Relaxed structures from a DFT study of an adlayer of CO on Al-terminated D023-ZrAl3(110)

They can include metastable forms and reference structures, such as a clean host or a free molecule. Learned potentials proposed many of the starting structures, and made any amorphous part.

A slab (Al66C22O22Zr18), relaxed in rev-vdW-DF2 with the first 48 atoms held:
128
Lattice="12.1265 0 0 -0.2084 12.1247 0 0 0 25" pbc="T T F"
Al 6.063 0 6
Al 0.993 1.01 6
Al 8.05 2.021 6
Al 2.979 3.031 6
Al 10.036 4.042 6
Al 4.966 5.052 6
Al -0.104 6.062 6
Al 6.952 7.073 6
Al 1.882 8.083 6
Al 8.938 9.094 6
Al 3.869 10.104 6
Al 10.925 11.114 6
Al 3.529 0.505 7.417
Zr 10.662 1.439 7.417
Zr 5.437 2.602 7.417
Al 0.444 3.537 7.417
Al 7.502 4.546 7.417
Zr 2.508 5.481 7.417
Zr 9.41 6.644 7.417
Al 4.416 7.579 7.417
Al 11.474 8.588 7.417
Zr 6.481 9.523 7.417
Zr 1.256 10.685 7.417
Al 8.389 11.62 7.417
Al 6.063 0 8.834
Al 0.993 1.01 8.834
Al 8.05 2.021 8.834
Al 2.979 3.031 8.834
Al 10.036 4.042 8.834
Al 4.966 5.052 8.834
Al -0.104 6.062 8.834
Al 6.952 7.073 8.834
Al 1.882 8.083 8.834
Al 8.938 9.094 8.834
Al 3.869 10.104 8.834
Al 10.925 11.114 8.834
Zr 3.451 0.581 10.25
Al 10.584 1.516 10.25
Al 5.515 2.525 10.25
Zr 0.522 3.46 10.25
Zr 7.423 4.623 10.25
Al 2.43 5.558 10.25
Al 9.488 6.567 10.25
Zr 4.495 7.502 10.25
Zr 11.396 8.665 10.25
Al 6.403 9.599 10.25
Al 1.334 10.608 10.25
Zr 8.467 11.543 10.25
Al 3.878 10.121 11.533
Al 0.987 0.95 11.609
Al 8.058 1.966 11.565
Al 11.965 6.128 11.578
Al 1.879 8.142 11.587
Al 5.887 12.087 11.552
Al 10.02 4.001 11.659
Al 6.901 7.054 11.666
Al 8.958 9.098 11.718
Al 10.916 11.11 11.689
Al 4.916 5.078 11.894
Al 2.858 3.028 11.981
Zr 5.455 2.465 13.044
Al 0.309 3.773 12.983
Al 4.306 7.824 13.031
Zr 2.354 5.767 13.069
Al 3.655 0.384 13.214
Zr 10.781 1.453 13.197
Al 7.486 4.448 13.155
Al 11.455 8.534 13.158
Zr 1.291 10.643 13.175
Zr 9.225 6.616 13.254
Zr 6.582 9.416 13.271
C 4.529 5.994 13.74
Al 8.526 11.518 13.828
C 3.166 2.281 13.94
Al 5.899 12.008 14.246
Al 8.006 1.919 14.312
Al 1.44 1.111 14.399
Al 3.931 10.152 14.384
Al 11.862 6.087 14.515
Al 6.501 6.705 14.514
Al 11.023 10.985 14.549
Al 9.857 4.038 14.591
Al 1.782 8.107 14.577
C 0.155 2.631 14.659
Al 9.116 9.058 14.696
C 6.367 3.282 14.76
O 4.978 5.744 15.113
C 2.163 5.772 15.127
O 10.943 2.601 15.171
O 3.179 3.135 15.213
C 1.201 10.381 15.335
C 9.309 6.722 15.378
C 6.459 8.929 15.379
Al 4.693 4.04 15.623
Al 1.465 3.825 15.671
C 5.566 0.762 15.931
C 0.251 7.642 15.913
C 8 11.338 15.871
O 6.463 3.711 16.038
C 3.055 8.13 16.204
C 2.114 0.814 16.346
C 8.228 1.733 16.314
C 4.125 10.504 16.346
O 2.364 5.425 16.356
C 10.94 11.811 16.355
O 1.19 10.295 16.526
C 9.254 4.189 16.557
C 12.019 4.997 16.562
O 9.316 6.776 16.575
O 6.376 8.819 16.567
C 9.391 9.172 16.77
O 5.212 1.312 16.892
C 6.792 6.419 16.875
O 11.905 7.992 16.934
O 7.592 11.159 16.95
O 3.54 7.722 17.167
O 11.05 0.26 17.348
O 2.486 0.511 17.384
O 8.382 1.619 17.445
O 4.273 10.601 17.481
C 1.3 3.104 17.583
O 11.582 5.361 17.587
C 4.236 4.183 17.667
O 8.978 4.228 17.662
O 9.554 9.397 17.875
O 6.622 6.159 17.965
O 0.892 2.902 18.635
O 4.138 4.327 18.788

A slab (Al66C22O22Zr18), relaxed in rev-vdW-DF2 with the first 48 atoms held:
128
Lattice="12.1265 0 0 -0.2084 12.1247 0 0 0 25" pbc="T T F"
Al 6.063 0 6
Al 0.993 1.01 6
Al 8.05 2.021 6
Al 2.979 3.031 6
Al 10.036 4.042 6
Al 4.966 5.052 6
Al -0.104 6.062 6
Al 6.952 7.073 6
Al 1.882 8.083 6
Al 8.938 9.094 6
Al 3.869 10.104 6
Al 10.925 11.114 6
Al 3.529 0.505 7.417
Zr 10.662 1.439 7.417
Zr 5.437 2.602 7.417
Al 0.444 3.537 7.417
Al 7.502 4.546 7.417
Zr 2.508 5.481 7.417
Zr 9.41 6.644 7.417
Al 4.416 7.579 7.417
Al 11.474 8.588 7.417
Zr 6.481 9.523 7.417
Zr 1.256 10.685 7.417
Al 8.389 11.62 7.417
Al 6.063 0 8.834
Al 0.993 1.01 8.834
Al 8.05 2.021 8.834
Al 2.979 3.031 8.834
Al 10.036 4.042 8.834
Al 4.966 5.052 8.834
Al -0.104 6.062 8.834
Al 6.952 7.073 8.834
Al 1.882 8.083 8.834
Al 8.938 9.094 8.834
Al 3.869 10.104 8.834
Al 10.925 11.114 8.834
Zr 3.451 0.581 10.25
Al 10.584 1.516 10.25
Al 5.515 2.525 10.25
Zr 0.522 3.46 10.25
Zr 7.423 4.623 10.25
Al 2.43 5.558 10.25
Al 9.488 6.567 10.25
Zr 4.495 7.502 10.25
Zr 11.396 8.665 10.25
Al 6.403 9.599 10.25
Al 1.334 10.608 10.25
Zr 8.467 11.543 10.25
Al 0.967 0.948 11.642
Al 8.081 1.965 11.639
Al 5.023 5.085 11.593
Al 11.984 6.121 11.582
Al 1.874 8.133 11.552
Al 3.88 10.085 11.554
Al 5.845 12.1 11.583
Al 10.026 4.027 11.666
Al 8.949 9.057 11.693
Al 10.906 11.113 11.655
Al 6.93 7.053 11.763
Al 2.818 2.898 12.125
C 4.073 4.215 12.994
Zr 2.406 5.667 13.024
Al 0.411 3.754 13.058
Al 7.629 4.449 13.076
Zr 6.515 9.499 13.143
Zr 1.248 10.602 13.124
Zr 10.709 1.536 13.155
Zr 5.473 2.503 13.166
Al 11.454 8.55 13.22
Al 8.466 11.591 13.193
Al 3.588 0.367 13.314
Zr 9.302 6.672 13.387
Al 4.674 7.374 13.668
C 2.857 2.079 14.133
Al 3.901 9.982 14.299
Al 5.872 11.917 14.326
Al 12.004 6.163 14.419
Al 2.001 8.107 14.354
Al 10.881 11.061 14.433
Al 1.176 0.913 14.502
Al 8.959 9.235 14.586
C -0.007 2.658 14.681
C 6.883 3.432 14.702
Al 8.031 1.482 14.822
O 5.221 6.104 14.918
O 10.711 2.695 15.043
Al 4.165 4.521 14.962
Al 9.849 4.323 15.101
C 1.961 5.397 15.05
O 3.002 2.953 15.249
O 5.536 3.3 15.183
Al 6.972 6.193 15.326
C 6.48 9.411 15.296
C 0.956 10.278 15.264
C 9.153 6.953 15.499
C 7.786 3.768 15.838
C 5.389 0.418 16.076
Al 1.348 3.137 16.095
C 10.905 12.083 16.126
O 1.584 4.952 16.243
C 2.572 7.707 16.225
C -0.112 6.995 16.267
C 3.798 10.223 16.319
O 0.833 10.077 16.431
C 8.412 2.638 16.471
O 7.4 4.9 16.505
O 6.395 9.389 16.489
C 9.365 9.593 16.548
C 1.716 1.069 16.633
C 7.915 12.04 16.595
O 9.165 7.07 16.705
O 5.025 1.006 17.003
O 11.065 0.514 17.139
C 4.166 4.606 17.163
O 3.013 7.382 17.242
C 10.102 4.582 17.274
C 6.598 7.115 17.295
O 11.854 7.449 17.308
O 2.049 0.387 17.524
O 9.052 2.658 17.54
O 3.66 10.281 17.452
O 9.688 9.766 17.634
O 7.695 11.954 17.716
C 0.558 3.079 18.043
O 4.345 4.557 18.279
O 10.395 5.004 18.292
O 6.349 7.229 18.393
O 0.516 2.661 19.108

A slab (Al66C22O22Zr18), relaxed in rev-vdW-DF2 with the first 48 atoms held:
128
Lattice="12.1265 0 0 -0.2084 12.1247 0 0 0 25" pbc="T T F"
Al 6.063 0 6
Al 0.993 1.01 6
Al 8.05 2.021 6
Al 2.979 3.031 6
Al 10.036 4.042 6
Al 4.966 5.052 6
Al -0.104 6.062 6
Al 6.952 7.073 6
Al 1.882 8.083 6
Al 8.938 9.094 6
Al 3.869 10.104 6
Al 10.925 11.114 6
Al 3.529 0.505 7.417
Zr 10.662 1.439 7.417
Zr 5.437 2.602 7.417
Al 0.444 3.537 7.417
Al 7.502 4.546 7.417
Zr 2.508 5.481 7.417
Zr 9.41 6.644 7.417
Al 4.416 7.579 7.417
Al 11.474 8.588 7.417
Zr 6.481 9.523 7.417
Zr 1.256 10.685 7.417
Al 8.389 11.62 7.417
Al 6.063 0 8.834
Al 0.993 1.01 8.834
Al 8.05 2.021 8.834
Al 2.979 3.031 8.834
Al 10.036 4.042 8.834
Al 4.966 5.052 8.834
Al -0.104 6.062 8.834
Al 6.952 7.073 8.834
Al 1.882 8.083 8.834
Al 8.938 9.094 8.834
Al 3.869 10.104 8.834
Al 10.925 11.114 8.834
Zr 3.451 0.581 10.25
Al 10.584 1.516 10.25
Al 5.515 2.525 10.25
Zr 0.522 3.46 10.25
Zr 7.423 4.623 10.25
Al 2.43 5.558 10.25
Al 9.488 6.567 10.25
Zr 4.495 7.502 10.25
Zr 11.396 8.665 10.25
Al 6.403 9.599 10.25
Al 1.334 10.608 10.25
Zr 8.467 11.543 10.25
Al 3.877 10.122 11.532
Al 0.987 0.951 11.611
Al 8.057 1.965 11.565
Al 11.966 6.129 11.578
Al 1.878 8.143 11.587
Al 5.886 12.087 11.552
Al 10.018 4 11.659
Al 6.902 7.055 11.664
Al 8.958 9.098 11.719
Al 10.915 11.11 11.689
Al 4.916 5.078 11.895
Al 2.858 3.029 11.982
Zr 5.455 2.465 13.045
Al 0.306 3.774 12.981
Al 4.301 7.827 13.032
Zr 2.354 5.768 13.071
Al 3.653 0.385 13.213
Zr 10.781 1.452 13.2
Al 7.487 4.447 13.154
Al 11.455 8.536 13.159
Zr 1.289 10.646 13.177
Zr 9.226 6.614 13.25
Zr 6.58 9.416 13.267
C 4.532 5.999 13.737
Al 8.524 11.515 13.829
C 3.167 2.283 13.942
Al 5.899 12.008 14.244
Al 8.005 1.918 14.313
Al 1.442 1.113 14.406
Al 3.93 10.153 14.383
Al 11.863 6.09 14.512
Al 6.5 6.705 14.508
Al 9.856 4.037 14.593
Al 1.788 8.11 14.58
Al 11.02 10.981 14.552
C 0.154 2.633 14.656
Al 9.112 9.053 14.698
C 6.367 3.286 14.759
C 2.166 5.779 15.13
O 4.979 5.752 15.116
O 10.942 2.6 15.172
O 3.178 3.139 15.215
C 1.199 10.39 15.336
C 9.314 6.712 15.373
C 6.44 8.925 15.373
Al 4.693 4.046 15.618
Al 1.464 3.835 15.663
C 5.552 0.772 15.918
C 0.241 7.657 15.899
C 7.99 11.332 15.871
O 6.464 3.716 16.035
C 3.035 8.138 16.229
C 8.206 1.727 16.317
C 4.119 10.511 16.345
C 2.101 0.826 16.366
O 2.364 5.429 16.36
C 10.92 11.793 16.364
O 1.188 10.304 16.527
C 9.264 4.178 16.565
C 12.016 5.016 16.552
O 9.318 6.759 16.57
O 6.347 8.813 16.56
C 9.366 9.154 16.779
O 5.188 1.324 16.876
C 6.804 6.415 16.876
O 11.879 8.018 16.91
O 7.577 11.151 16.948
O 3.508 7.738 17.2
O 11.016 0.233 17.36
O 2.464 0.516 17.405
O 8.342 1.615 17.451
O 4.258 10.62 17.48
C 1.265 3.105 17.565
O 11.584 5.384 17.579
C 4.235 4.206 17.662
O 8.999 4.204 17.673
O 9.517 9.378 17.885
O 6.636 6.156 17.968
O 0.842 2.9 18.611
O 4.119 4.348 18.781

A slab (Al66C24O24Zr18), relaxed in rev-vdW-DF2 with the first 48 atoms held:
132
Lattice="12.1265 0 0 -0.2084 12.1247 0 0 0 25" pbc="T T F"
Al 6.063 0 6
Al 0.993 1.01 6
Al 8.05 2.021 6
Al 2.979 3.031 6
Al 10.036 4.042 6
Al 4.966 5.052 6
Al -0.104 6.062 6
Al 6.952 7.073 6
Al 1.882 8.083 6
Al 8.938 9.094 6
Al 3.869 10.104 6
Al 10.925 11.114 6
Al 3.529 0.505 7.417
Zr 10.662 1.439 7.417
Zr 5.437 2.602 7.417
Al 0.444 3.537 7.417
Al 7.502 4.546 7.417
Zr 2.508 5.481 7.417
Zr 9.41 6.644 7.417
Al 4.416 7.579 7.417
Al 11.474 8.588 7.417
Zr 6.481 9.523 7.417
Zr 1.256 10.685 7.417
Al 8.389 11.62 7.417
Al 6.063 0 8.834
Al 0.993 1.01 8.834
Al 8.05 2.021 8.834
Al 2.979 3.031 8.834
Al 10.036 4.042 8.834
Al 4.966 5.052 8.834
Al -0.104 6.062 8.834
Al 6.952 7.073 8.834
Al 1.882 8.083 8.834
Al 8.938 9.094 8.834
Al 3.869 10.104 8.834
Al 10.925 11.114 8.834
Zr 3.451 0.581 10.25
Al 10.584 1.516 10.25
Al 5.515 2.525 10.25
Zr 0.522 3.46 10.25
Zr 7.423 4.623 10.25
Al 2.43 5.558 10.25
Al 9.488 6.567 10.25
Zr 4.495 7.502 10.25
Zr 11.396 8.665 10.25
Al 6.403 9.599 10.25
Al 1.334 10.608 10.25
Zr 8.467 11.543 10.25
Al 8.08 1.95 11.647
Al 6.024 0.03 11.683
Al 1.028 1.003 11.73
Al 2.96 3.033 11.683
Al 10.018 4.053 11.662
Al 5.034 5.035 11.687
Al -0.073 6.068 11.677
Al 6.932 7.137 11.736
Al 1.95 8.058 11.741
Al 3.847 10.126 11.65
Al 10.943 11.075 11.677
Al 8.936 9.117 11.791
Al 3.497 0.474 12.902
Al 11.53 8.461 12.886
Al 0.39 3.549 12.963
Al 4.517 7.519 13.003
Al 7.59 4.465 13.14
Zr 2.653 5.445 13.214
Zr 6.326 9.679 13.215
Zr 1.292 10.6 13.21
Al 8.445 11.566 13.201
Zr 5.391 2.628 13.256
Zr 10.882 1.263 13.389
Zr 9.334 6.693 13.375
Al 8.141 1.975 14.368
Al 10.05 3.942 14.424
C 3.642 1.378 14.643
C 1.02 4.446 14.6
Al 5.373 5.275 14.552
Al 6.126 0.165 14.668
Al 2.319 8.092 14.669
C 4.447 8.566 14.713
C 11.862 9.196 14.661
Al 1.472 1.388 14.764
C 7.465 5.73 14.77
Al 12.019 6.143 14.802
Al 9.752 9.365 14.778
Al 3.877 10.491 14.801
C 9.742 11.509 14.773
Al 3.378 3.303 15.149
Al 6.873 7.63 15.062
O 0.469 7.987 15.227
Al 11.653 11.157 15.204
C 6.031 2.852 15.311
C 2.713 5.781 15.322
C 6.846 10.093 15.262
C 1.761 10.708 15.288
O 4.325 0.231 15.357
C 11.214 2.001 15.405
O 1.556 3.307 15.39
C 9.848 7.009 15.417
O 5.152 7.813 15.7
O 7.822 5.127 16.028
O 9.159 11.943 16.038
C 8.667 1.017 16.147
C 9.02 4.357 16.183
O 7.079 10.177 16.444
O 6.162 2.9 16.498
O 2.725 5.755 16.538
O 1.857 10.682 16.524
O 11.348 2.264 16.553
O 9.973 7.064 16.611
C 5.285 5.437 16.701
C 1.628 1.116 16.896
C -0.049 5.601 16.891
C 9.607 9.514 16.917
C 6.2 0.324 16.981
C 2.269 8.106 16.994
C 4.332 10.153 16.965
C 7.408 7.667 17.141
C 3.676 3.358 17.196
C 11.629 11.449 17.21
O 8.432 1.397 17.271
O 9.323 4.082 17.311
O 0.111 4.983 17.83
O 5.383 5.689 17.808
O 1.866 1.154 18.013
O 4.496 9.724 18.003
O 5.883 0.409 18.067
O 1.948 8.121 18.083
O 9.53 9.591 18.053
O 3.682 3.261 18.33
O 7.438 7.622 18.272
O 11.524 11.524 18.346

A slab (Al66C24O24Zr18), relaxed in rev-vdW-DF2 with the first 48 atoms held:
132
Lattice="12.1265 0 0 -0.2084 12.1247 0 0 0 25" pbc="T T F"
Al 6.063 0 6
Al 0.993 1.01 6
Al 8.05 2.021 6
Al 2.979 3.031 6
Al 10.036 4.042 6
Al 4.966 5.052 6
Al -0.104 6.062 6
Al 6.952 7.073 6
Al 1.882 8.083 6
Al 8.938 9.094 6
Al 3.869 10.104 6
Al 10.925 11.114 6
Al 3.529 0.505 7.417
Zr 10.662 1.439 7.417
Zr 5.437 2.602 7.417
Al 0.444 3.537 7.417
Al 7.502 4.546 7.417
Zr 2.508 5.481 7.417
Zr 9.41 6.644 7.417
Al 4.416 7.579 7.417
Al 11.474 8.588 7.417
Zr 6.481 9.523 7.417
Zr 1.256 10.685 7.417
Al 8.389 11.62 7.417
Al 6.063 0 8.834
Al 0.993 1.01 8.834
Al 8.05 2.021 8.834
Al 2.979 3.031 8.834
Al 10.036 4.042 8.834
Al 4.966 5.052 8.834
Al -0.104 6.062 8.834
Al 6.952 7.073 8.834
Al 1.882 8.083 8.834
Al 8.938 9.094 8.834
Al 3.869 10.104 8.834
Al 10.925 11.114 8.834
Zr 3.451 0.581 10.25
Al 10.584 1.516 10.25
Al 5.515 2.525 10.25
Zr 0.522 3.46 10.25
Zr 7.423 4.623 10.25
Al 2.43 5.558 10.25
Al 9.488 6.567 10.25
Zr 4.495 7.502 10.25
Zr 11.396 8.665 10.25
Al 6.403 9.599 10.25
Al 1.334 10.608 10.25
Zr 8.467 11.543 10.25
Al 8.058 1.998 11.592
Al 10.054 4.036 11.59
Al 12.017 6.052 11.586
Al 1.892 8.089 11.586
Al 3.874 10.086 11.591
Al 5.877 12.116 11.592
Al 1.006 1.053 11.718
Al 6.91 7.059 11.717
Al 8.95 9.138 11.729
Al 10.88 11.101 11.728
Al 2.934 3.014 11.752
Al 4.982 5.098 11.752
Al 3.651 0.391 13.108
Zr 5.432 2.606 13.086
Al 7.617 4.424 13.108
Zr 9.374 6.674 13.107
Al 11.591 8.472 13.087
Zr 1.224 10.721 13.106
Zr 10.694 1.429 13.218
Zr 2.491 5.498 13.158
Zr 6.487 9.49 13.217
Al 8.449 11.559 13.494
Al 0.524 3.476 13.595
Al 4.477 7.498 13.6
Al 6.114 0.013 14.35
Al 8.037 1.968 14.349
Al 10.078 4.077 14.343
Al 3.83 10.062 14.344
Al 11.969 6.027 14.351
Al 1.913 8.137 14.351
Al 1.099 0.996 14.679
Al 3.015 3.007 14.724
Al 4.99 5.016 14.726
Al 6.966 6.964 14.677
Al 8.973 9.072 14.673
Al 10.944 11.072 14.671
C 11.082 8.963 15.003
C 3.224 0.861 15.057
C 7.141 4.839 15.058
C 5.467 2.571 15.187
C 9.34 6.701 15.207
C 1.189 10.754 15.206
C 2.407 5.579 15.286
C 10.693 1.424 15.36
C 6.487 9.493 15.359
C 8.462 11.544 15.572
C 0.503 3.506 15.686
C 4.44 7.522 15.692
O 3.533 0.505 16.201
O 7.502 4.536 16.201
O 11.408 8.644 16.168
C 5.928 0.038 16.418
C 8.009 2.15 16.416
O 5.548 2.492 16.387
C 9.836 4.119 16.395
C 11.901 6.286 16.415
O 9.386 6.653 16.419
C 1.645 8.2 16.415
C 3.779 10.305 16.397
O 1.238 10.707 16.419
O 2.359 5.626 16.476
O 10.687 1.43 16.553
O 6.479 9.5 16.552
O 8.479 11.527 16.748
C 3.333 3.353 16.841
C 4.65 4.693 16.842
C 1.1 0.924 16.948
O 0.45 3.507 16.851
C 7.034 6.969 16.936
O 4.434 7.574 16.856
C 8.976 8.957 16.996
C 11.055 11.064 16.997
O 8.084 1.981 17.541
O 9.991 4.084 17.525
O 11.903 6.143 17.546
O 1.788 8.2 17.546
O 3.814 10.151 17.526
O 5.889 12.091 17.543
O 2.998 2.974 17.891
O 5.022 5.032 17.893
O 1.18 0.989 18.074
O 6.963 6.883 18.062
O 9.039 8.999 18.127
O 11.015 11.002 18.128

A slab (Al66C24O24Zr18), relaxed in rev-vdW-DF2 with the first 48 atoms held:
132
Lattice="12.1265 0 0 -0.2084 12.1247 0 0 0 25" pbc="T T F"
Al 6.063 0 6
Al 0.993 1.01 6
Al 8.05 2.021 6
Al 2.979 3.031 6
Al 10.036 4.042 6
Al 4.966 5.052 6
Al -0.104 6.062 6
Al 6.952 7.073 6
Al 1.882 8.083 6
Al 8.938 9.094 6
Al 3.869 10.104 6
Al 10.925 11.114 6
Al 3.529 0.505 7.417
Zr 10.662 1.439 7.417
Zr 5.437 2.602 7.417
Al 0.444 3.537 7.417
Al 7.502 4.546 7.417
Zr 2.508 5.481 7.417
Zr 9.41 6.644 7.417
Al 4.416 7.579 7.417
Al 11.474 8.588 7.417
Zr 6.481 9.523 7.417
Zr 1.256 10.685 7.417
Al 8.389 11.62 7.417
Al 6.063 0 8.834
Al 0.993 1.01 8.834
Al 8.05 2.021 8.834
Al 2.979 3.031 8.834
Al 10.036 4.042 8.834
Al 4.966 5.052 8.834
Al -0.104 6.062 8.834
Al 6.952 7.073 8.834
Al 1.882 8.083 8.834
Al 8.938 9.094 8.834
Al 3.869 10.104 8.834
Al 10.925 11.114 8.834
Zr 3.451 0.581 10.25
Al 10.584 1.516 10.25
Al 5.515 2.525 10.25
Zr 0.522 3.46 10.25
Zr 7.423 4.623 10.25
Al 2.43 5.558 10.25
Al 9.488 6.567 10.25
Zr 4.495 7.502 10.25
Zr 11.396 8.665 10.25
Al 6.403 9.599 10.25
Al 1.334 10.608 10.25
Zr 8.467 11.543 10.25
Al 8.027 1.995 11.561
Al 10.008 4.083 11.601
Al 3.866 10.086 11.629
Al 6.083 0 11.698
Al 2.981 2.979 11.705
Al -0.1 5.974 11.681
Al 6.879 7.11 11.721
Al 1.898 8.016 11.657
Al 10.963 11.134 11.737
Al 1.003 0.961 11.782
Al 5.036 5.062 11.822
Al 8.95 9.133 11.77
Al 3.612 0.348 12.864
Al 4.314 7.555 12.895
Zr 2.527 5.409 13.049
Al 11.634 8.257 12.954
Al 0.452 3.483 13.113
Zr 5.407 2.548 13.243
Al 7.528 4.433 13.172
Zr 9.194 6.676 13.241
Zr 6.363 9.581 13.211
Zr 1.35 10.527 13.24
Al 8.521 11.593 13.239
Zr 11.077 1.147 13.921
Al 10.221 4.16 14.344
Al 8.191 2.061 14.377
Al 6.358 0.052 14.647
C 3.854 1.102 14.656
C 4.447 8.348 14.676
C 11.959 9.007 14.748
Al 9.771 9.166 14.736
C 9.833 11.3 14.759
Al 1.772 0.774 14.914
C 1.149 2.727 14.881
Al 5.213 5.461 14.882
C 7.378 5.553 14.925
Al 3.189 3.01 15.014
Al 2.36 7.864 15.007
Al 3.995 10.297 14.964
Al 7.008 7.562 15.08
O 3.383 4.943 15.175
C 2.263 5.9 15.224
C 9.805 6.892 15.277
C 6.492 9.789 15.33
C 1.881 10.514 15.288
Al 11.705 10.905 15.322
O 4.598 0.017 15.383
C 5.577 2.744 15.378
O 0.587 8.032 15.423
Al 0.472 5.132 15.473
O 5.17 7.315 15.508
C 11.066 1.348 16.114
O 0.844 3.447 16.062
O 7.702 5.028 16.076
O 9.115 11.319 16.076
C 10.16 4.239 16.319
C 8.243 2.425 16.356
O 10.038 6.979 16.444
O 6.422 9.759 16.545
C 9.131 9.953 16.53
O 5.614 2.666 16.576
O 1.845 10.437 16.56
C 6.814 0.066 16.793
C 1.771 0.673 17.023
C 5.57 5.117 17.035
C 3.051 3.211 17.141
C 2.896 7.731 17.083
C 7.486 7.486 17.211
C 4.134 10.276 17.198
O 11.027 1.444 17.269
C 0.171 6.084 17.351
C 11.719 10.66 17.372
O 8.36 2.453 17.497
O 10.297 4.28 17.466
O 8.914 9.741 17.695
O 6.955 0.174 17.914
O 3.161 7.332 18.121
O 1.682 0.82 18.154
O 2.978 3.451 18.249
O 5.54 5.165 18.172
O 0.235 6.654 18.33
O 7.488 7.332 18.331
O 4.18 10.368 18.331
O 11.774 10.433 18.485

A slab (Al66C24O24Zr18), relaxed in rev-vdW-DF2 with the first 48 atoms held:
132
Lattice="12.1265 0 0 -0.2084 12.1247 0 0 0 25" pbc="T T F"
Al 6.063 0 6
Al 0.993 1.01 6
Al 8.05 2.021 6
Al 2.979 3.031 6
Al 10.036 4.042 6
Al 4.966 5.052 6
Al -0.104 6.062 6
Al 6.952 7.073 6
Al 1.882 8.083 6
Al 8.938 9.094 6
Al 3.869 10.104 6
Al 10.925 11.114 6
Al 3.529 0.505 7.417
Zr 10.662 1.439 7.417
Zr 5.437 2.602 7.417
Al 0.444 3.537 7.417
Al 7.502 4.546 7.417
Zr 2.508 5.481 7.417
Zr 9.41 6.644 7.417
Al 4.416 7.579 7.417
Al 11.474 8.588 7.417
Zr 6.481 9.523 7.417
Zr 1.256 10.685 7.417
Al 8.389 11.62 7.417
Al 6.063 0 8.834
Al 0.993 1.01 8.834
Al 8.05 2.021 8.834
Al 2.979 3.031 8.834
Al 10.036 4.042 8.834
Al 4.966 5.052 8.834
Al -0.104 6.062 8.834
Al 6.952 7.073 8.834
Al 1.882 8.083 8.834
Al 8.938 9.094 8.834
Al 3.869 10.104 8.834
Al 10.925 11.114 8.834
Zr 3.451 0.581 10.25
Al 10.584 1.516 10.25
Al 5.515 2.525 10.25
Zr 0.522 3.46 10.25
Zr 7.423 4.623 10.25
Al 2.43 5.558 10.25
Al 9.488 6.567 10.25
Zr 4.495 7.502 10.25
Zr 11.396 8.665 10.25
Al 6.403 9.599 10.25
Al 1.334 10.608 10.25
Zr 8.467 11.543 10.25
Al 6.057 0.027 11.648
Al 10.021 4.062 11.602
Al 3.841 10.114 11.635
Al 1.032 1.02 11.731
Al 8.092 1.955 11.652
Al 2.992 2.998 11.662
Al 5.017 5.036 11.715
Al -0.062 6.028 11.74
Al 6.911 7.138 11.724
Al 1.931 8.054 11.748
Al 10.937 11.092 11.652
Al 8.906 9.115 11.761
Al 3.564 0.425 12.868
Al 11.446 8.531 12.858
Al 4.449 7.508 13.013
Al 0.395 3.536 13.148
Al 7.596 4.482 13.148
Zr 5.478 2.596 13.23
Zr 6.315 9.684 13.195
Zr 1.275 10.634 13.204
Al 8.44 11.561 13.179
Zr 10.818 1.264 13.326
Zr 2.64 5.335 13.303
Zr 9.268 6.715 13.382
Al 8.168 2.014 14.372
Al 10.022 3.998 14.407
C 3.785 1.294 14.608
Al 1.611 1.374 14.623
Al 5.353 5.26 14.58
Al 11.991 6.281 14.55
C 11.816 9.258 14.625
Al 6.196 0.118 14.69
Al 2.274 8.142 14.663
C 4.416 8.573 14.715
C 1.602 3.543 14.767
C 7.422 5.81 14.761
Al 9.714 9.38 14.767
Al 3.886 10.489 14.809
C 9.699 11.516 14.78
Al 3.522 3.203 15.097
Al 6.782 7.688 15.081
O 0.413 8.051 15.16
C 6.852 10.063 15.238
Al 11.627 11.201 15.166
C 6.059 2.747 15.311
C 3 5.857 15.346
C 1.775 10.722 15.265
O 4.409 0.176 15.382
C 11.242 1.843 15.372
C 9.85 6.938 15.428
O 5.097 7.884 15.755
O 1.035 3.921 16.044
O 7.632 5.245 15.971
O 9.117 11.949 16.044
C 8.666 1.046 16.152
C 0.34 5.128 16.192
C 9.501 4.145 16.388
O 7.099 10.114 16.426
O 11.353 1.993 16.539
O 6.131 2.738 16.507
O 3.082 5.916 16.539
O 1.874 10.706 16.502
O 10 6.97 16.608
C 5.672 5.257 16.713
C 1.704 1.176 16.763
C 9.616 9.465 16.905
C 6.29 0.23 17.011
C 2.141 8.127 16.953
C 4.337 10.09 17.045
C 3.609 3.408 17.158
C 7.381 7.607 17.159
C 11.692 11.441 17.19
O 8.48 1.457 17.276
O 0.102 5.483 17.322
O 9.514 4.088 17.527
O 5.644 5.412 17.848
O 1.92 1.196 17.886
O 1.795 8.122 18.032
O 9.59 9.547 18.04
O 6.004 0.277 18.108
O 4.399 9.721 18.116
O 3.558 3.365 18.29
O 7.459 7.611 18.288
O 11.626 11.49 18.328
